DFT results

Calculations on a neutral Si vacancy in Sn2GeSiO8 (No. 10) (48-atom cell) with PBEsol yield an average displacement of first-nearest-neighbor atoms away from the defect site of 0.259 Å and a maximum host-atom displacement Δr_max of 0.445 Å. With r²SCAN, we obtain for a neutral Cd vacancy in CdHgSe2 (No. 122) (32-atom cell) an average displacement of first-nearest-neighbor atoms away from the defect site of -0.230 Å and a maximum host-atom displacement Δr_max of 0.265 Å. Calculations on a neutral Al vacancy (site 2 of 5) in Ru2Co2PtAl5 (No. 99) (40-atom cell) with r²SCAN yield an average displacement of first-nearest-neighbor atoms away from the defect site of -0.028 Å and a maximum host-atom displacement Δr_max of 0.130 Å. Calculations on neutral Ta on the W site (site 2 of 2) in TaW4N5 (No. 187) (40-atom cell) with r²SCAN yield an average displacement of first-nearest-neighbor atoms away from the defect site of -0.002 Å and a maximum host-atom displacement Δr_max of 0.038 Å. Calculations on a neutral Pd vacancy in La2PdSi3 (No. 69) (24-atom cell) with r²SCAN yield an average displacement of first-nearest-neighbor atoms away from the defect site of 0.019 Å and a maximum host-atom displacement Δr_max of 0.043 Å. With r²SCAN, we obtain for a neutral Fe vacancy in V6MoFe (Pm-3) (32-atom cell) an average displacement of first-nearest-neighbor atoms away from the defect site of 0.063 Å and a maximum host-atom displacement Δr_max of 0.069 Å. Calculations on neutral Se on the Ge site (site 7 of 7) in SnGe7SeTe7 (No. 1) (32-atom cell) with PBEsol yield an average displacement of first-nearest-neighbor atoms away from the defect site of 0.063 Å and a maximum host-atom displacement Δr_max of 0.208 Å. With r²SCAN, we obtain for neutral Ag on the Cu site in AgCu2 (No. 139) (27-atom cell) an average displacement of first-nearest-neighbor atoms away from the defect site of 0.065 Å and a maximum host-atom displacement Δr_max of 0.241 Å. With r²SCAN, we obtain for neutral Rh on the Pd site (site 2 of 3) in Ca4RhPd3 (No. 123) (32-atom cell) an average displacement of first-nearest-neighbor atoms away from the defect site of -0.030 Å and a maximum host-atom displacement Δr_max of 0.030 Å. Calculations on a neutral Sr vacancy (site 1 of 2) in Sr3GeSe4 (No. 31) (32-atom cell) with HSE06 yield an average displacement of first-nearest-neighbor atoms away from the defect site of 0.290 Å and a maximum host-atom displacement Δr_max of 0.854 Å. With r²SCAN, we obtain for a neutral Ir vacancy in La2RuIrP2O2 (P-4m2) (32-atom cell) an average displacement of first-nearest-neighbor atoms away from the defect site of -0.139 Å and a maximum host-atom displacement Δr_max of 0.153 Å. With r²SCAN, we obtain for neutral Si on the Co site (next to 8 Si) in MoCo3Si5 (No. 119) (36-atom cell) an average displacement of first-nearest-neighbor atoms away from the defect site of 0.159 Å and a maximum host-atom displacement Δr_max of 0.178 Å. With r²SCAN, we obtain for a neutral Ge vacancy (site 7 of 7) in Ge7Si5C2 (R3m) (42-atom cell) (remark: doubtful: the result may have an error that comes from the set-up or the analysis) an average displacement of first-nearest-neighbor atoms away from the defect site of 0.241 Å. With r²SCAN, we obtain for a neutral Al-on-N antisite (site 2 of 4) in Y6ScAlN8 (R-3m) (48-atom cell) an average displacement of first-nearest-neighbor atoms away from the defect site of 0.256 Å and a maximum host-atom displacement Δr_max of 0.268 Å. With r²SCAN, we obtain for a neutral As vacancy in Ga4AsBi3 (No. 215) (32-atom cell) an average displacement of first-nearest-neighbor atoms away from the defect site of -0.732 Å and a maximum host-atom displacement Δr_max of 0.732 Å. Calculations on a neutral vanadium vacancy (site 1 of 2) in V4Mo5 (No. 12) (36-atom cell) with r²SCAN (remark: doubtful: the result may have an error that comes from the set-up or the analysis) yield an average displacement of first-nearest-neighbor atoms away from the defect site of -0.018 Å. Calculations on neutral Au on the Zn site in Ni2AuZn (No. 123) (32-atom cell) with r²SCAN yield an average displacement of first-nearest-neighbor atoms away from the defect site of 0.053 Å and a maximum host-atom displacement Δr_max of 0.068 Å. With r²SCAN, we obtain for a neutral K vacancy in K3AuSe2 (No. 167) (24-atom cell) an average displacement of first-nearest-neighbor atoms away from the defect site of 0.160 Å and a maximum host-atom displacement Δr_max of 0.244 Å. Calculations on a neutral Zn vacancy (next to 14 Zn) in HfAgZn14 (No. 38) (32-atom cell) with r²SCAN yield an average displacement of first-nearest-neighbor atoms away from the defect site of -0.042 Å and a maximum host-atom displacement Δr_max of 0.095 Å. Calculations on neutral Se on the Te site (site 3 of 3) in Sb2SeTe2 (No. 2) (30-atom cell) with r²SCAN+D3(BJ) yield an average displacement of first-nearest-neighbor atoms away from the defect site of -0.080 Å and a maximum host-atom displacement Δr_max of 0.125 Å. Calculations on a neutral Mg vacancy (next to 3 Ga, 3 In and 8 Mg) in Mg7In2Ga (No. 156) (40-atom cell) with r²SCAN yield an average displacement of first-nearest-neighbor atoms away from the defect site of -0.078 Å and a maximum host-atom displacement Δr_max of 0.279 Å. With r²SCAN, we obtain for a neutral O vacancy (site 1 of 2) in Ba2AgB2O6 (No. 12) (66-atom cell) an average displacement of first-nearest-neighbor atoms away from the defect site of 0.369 Å and a maximum host-atom displacement Δr_max of 0.508 Å. With PBEsol, we obtain for a neutral Si-on-Al antisite (8-fold site) in Fe5Al4Si (P4/mmm) (40-atom cell) an average displacement of first-nearest-neighbor atoms away from the defect site of -0.069 Å and a maximum host-atom displacement Δr_max of 0.072 Å. With r²SCAN, we obtain for a neutral Y vacancy (next to 6 Se) in Y2Tl2SSe3 (No. 156) (32-atom cell) an average displacement of first-nearest-neighbor atoms away from the defect site of 0.005 Å and a maximum host-atom displacement Δr_max of 0.855 Å.